At the r2SCAN ΔSCF on r2SCAN+rVV10 geometries level, a surface Ta atom (bonded to 10 Ta, and to F and 3 C of the adsorbate; 0.1 Å above the adsorbate-free surface's top heavy atom) beside reacted hexafluorobutadiene (split into 4 × F (on Ta) and C4F2 (on Ta)) on bare Ta(110) (coverage 0.81 per nm²) (remark: its lab check passed, but had no case like this; other products may be lower) shows a Ta 4f7/2 core-level binding energy relative to EF (calibrated against one experimental peak) of 22.57 eV, a Ta 4f7/2 binding energy shift relative to the substrate peak of 1.00 eV, an initial-state term of ΔEB(Ta 4f7/2) relative to the substrate line of 1.03 eV and a relaxation contribution to the Ta 4f7/2 chemical shift with respect to the substrate peak of -0.03 eV.